[an NMR calculation (GIPAW in r2SCAN-L)] Ag2CdSiS4 (space group I-42m), element: Cd: ¹¹³Cd chemical shielding span (σ33 − σ11) = 127.3 ppm